Ga2O3 (amorphous), Ga atom (bonded to 4 O; to 5 O without the defect; 2.89 Å from the defect) at an O vacancy holding two H (charge 0; as two H on metals; the missing O was bonded to 3 Ga; nearest metals Ga at 1.7 Å, Ga at 2.1 Å, Ga at 2.9 Å, Ga at 3.2 Å and Ga at 3.5 Å); r2SCAN meta-GGA (remark: such values missed their lab check; a learned potential made the glass; the sign means little, as η is near 1); ⁷¹Ga QCC (C_Q) 28.2 MHz; η (EFG) 0.91